First-principles data

1. NbN (I41md), (103) surface, ending in Nb over NbN: r2SCAN WF 4.45 eV; vs experimental value: NbN (phase not stated): work function 3.92 eV
2. La<sub>4</sub>As<sub>3</sub>O<sub>4</sub> (Amm2), (100) surface, As-terminated, with LaO beneath: r2SCAN WF 3.64 eV
3. molybdenum boride Mo<sub>3</sub>B<sub>2</sub> (P4/mbm), (110) surface, Mo-terminated, with 2 Mo beneath: r2SCAN WF 4.79 eV
4. intermetallic Th<sub>5</sub>Bi<sub>3</sub> (P6<sub>3</sub>/mcm), (10-11) surface, terminated by half a plane of Th, with Bi, Th, ThBi, Th, Bi, 2 Th and Bi beneath: r2SCAN+rVV10 WF 3.28 eV
5. LaMgCu2 (P63/mmc), (0001) surface, ending in Cu over Mg: r2SCAN WF 3.64 eV
6. SrV6O11 (P63/mmc), (10-11) surface, ending in half a plane of O over V and VO4: r2SCAN WF 4.44 eV
7. V5As3 (I4/mcm), (101) surface, ending in V over As: r2SCAN WF 4.12 eV
8. barium indium phosphide Ba<sub>4</sub>InP<sub>4</sub> (P4<sub>2</sub>/nmc), (100) surface, terminated by Ba (out of BaP), with P (out of BaP) and Ba<sub>2</sub>InP<sub>2</sub> beneath: r2SCAN+rVV10 WF 3.21 eV
9. Y4GeSi3 (Pmm2), (001) surface, ending in Y over Si, Si, Y, Y and Ge: r2SCAN WF 2.29 eV
10. intermetallic Cr<sub>3</sub>Pt (Pm-3n), (100) surface, terminated by half a plane of Cr, with Cr<sub>2</sub>Pt beneath: r2SCAN WF 4.26 eV
11. Tb4Bi3 (I-43d), (110) surface, ending in half a plane of Bi over Tb: r2SCAN+rVV10 WF 3.56 eV
12. erbium molybdenum carbide Er<sub>2</sub>Mo<sub>2</sub>C<sub>3</sub> (C2/m), (31-1) surface, Mo-terminated, with Er<sub>2</sub>C<sub>3</sub> beneath: r2SCAN WF 3.58 eV
13. Zr<sub>4</sub>SbAsP<sub>2</sub> (P-6m2), (0001) surface, Zr-terminated, with P, Zr and As beneath: r2SCAN WF 3.93 eV
14. Ba2MnIr3O12 (R-3m), (11-20) surface, ending in half a plane of O over half a plane of Ir, half a plane of O and Ba2MnIrO4: r2SCAN WF 5.52 eV
15. Cr3Si-type V<sub>3</sub>Pt, (100) surface, terminated by half a plane of V, with V<sub>2</sub>Pt beneath: r2SCAN WF 4.37 eV
16. titanium boride Ti<sub>3</sub>B<sub>4</sub> (Immm), (101) surface, B-terminated, with Ti and B beneath: r2SCAN WF 4.99 eV
17. Ti5Al2C3 (R-3m), (10-11) surface, ending in half a plane of Ti over Al, Ti and Ti: r2SCAN WF 3.58 eV
18. Ni<sub>2</sub>GeSi (P2<sub>1</sub>/m), (100) surface, Si-terminated, with 2 Ni beneath: r2SCAN WF 4.94 eV
19. nickel vanadium sulfide NiV<sub>4</sub>S<sub>8</sub> (C2/m), (20-1) surface, terminated by half a plane of Ni, with S, 2 S, S and 3 V beneath: r2SCAN WF 5.35 eV
20. Heusler ScPd<sub>2</sub>Al, (111) surface, terminated by half a plane of Pd, with Al beneath: r2SCAN WF 4.39 eV
21. ζ′-Au<sub>5</sub>Sn, (0001) surface, terminated by 3 Au, with Au<sub>2</sub>Sn beneath: r2SCAN WF 5.22 eV
22. yttrium iron silicide Y<sub>2</sub>Fe<sub>3</sub>Si<sub>5</sub> (P4/mnc), (110) surface, Fe-terminated, with YSi beneath: r2SCAN WF 3.92 eV
23. fcc Fe (Fm-3m), (110) surface, ending in Fe over Fe: r2SCAN WF 3.85 eV; vs experimental value: Fe (γ, Fm-3m): work function 4.31 eV (thermionic)
24. GdSi (gadolinium monosilicide) (Pnma), (001) surface, GdSi-terminated, with GdSi beneath: r2SCAN WF 3.18 eV